We ran PET-OMat-S+D3(BJ) (machine-learned potential) on hexagonal Cs2AgAuTe2 (P-6m2) (uniaxial [0001] strain of -0.5%) and found that its mean atomic volume is 36.3 Å^3/atom. We ran DFT (PBEsol) on FeSi-type RhSi (remark: without LO-TO splitting) and found that its top zone-centre optical mode is 365 cm⁻¹. We ran r2SCAN meta-GGA on monoclinic PbO2 (C2/m) and found that its lowest zone-center optical phonon frequency (negative if imaginary) is 75.79 cm⁻¹. We ran r2SCAN meta-GGA on CuBO2 (I-42d) and found that its theoretical VBM–CBM gap is 1.13 eV. We ran r2SCAN meta-GGA on orthorhombic TiTaNi2Al4 (Pmm2) and found that its mean atomic volume is 14.3 Å^3/atom. When TlSeO3F (P21/m) is calculated with r2SCAN meta-GGA, the theoretical VBM–CBM gap is 1.74 eV. When CdGa2SnAs4 (I-42m) is calculated with r2SCAN meta-GGA, the E_f is -0.31 eV per atom. When trigonal Ba3CaFeRuO9 (P3m1) is calculated with v2-sregTM, the magnetic moment is 0.39 μB per atom. When orthorhombic Al2ZrO5 (Cmcm) (+0.5% equibiaxial strain in (001)) is calculated with r2SCAN meta-GGA, the maximum first-shell O–neighbour separation r_max is 2.227 Å and the strain perpendicular to the (001) plane is -0.547 %. When monoclinic Hf3Ti6CN2 (C2/m) is calculated with r2SCAN meta-GGA, the electronic DOS in a window of about ±0.4 eV centered on the Fermi energy is 0.593 states/eV per atom and the frequency of the highest optical mode at Γ in the computed cell is 664.5 cm⁻¹. When orthorhombic HfPd (Pmma) is calculated with r2SCAN meta-GGA (remark: doubtful), the direction-averaged ωp is 4.785 eV and the mean ρ0 × λ over crystal directions is 11.09 10⁻¹⁶ Ω m². When Mg2SiO4 (Fd-3m) is calculated with DFT (PBEsol), the E_f is -2.83 eV per atom. As measured, it has a formation enthalpy of -2127 kJ/mol, or -3.1492 eV/atom (ringwoodite, 298 K). We ran DFT (PBEsol) on hexagonal SrZnSi (P6_3/mmc) and found that its electronic DOS in a window of about ±0.2 eV centered on the Fermi energy is 0.246 states/eV per atom. We ran r2SCAN0 on Ni2SiO4 (Fd-3m) (-1.5% biaxial strain in the (111) plane) (remark: doubtful) and found that its theoretical VBM–CBM gap is 6.35 eV. We ran MACE-MPA-0 (machine-learned potential) on AuPbBi (F-43m) and found that its GH is 9.59 GPa, its E_VRH is 27.08 GPa, its C11 is 77.07 GPa, its C12 is 38.51 GPa, its C44 is 5.76 GPa and its Poisson's ratio (Voigt–Reuss–Hill average) is 0.412. We ran SCAN on Ag4Al (C2/m) (on the lattice of Ag4In) and found that its electronic DOS in a window of about ±0.2 eV centered on the Fermi energy is 0.286 states/eV per atom.